Calculated properties

## ReTaLaO6 in P-4n2
DFT (r2SCAN) results
density: 8.29 g/cm³
energy above competing phases: 142 meV/atom
cohesive energy: 6.81 eV/atom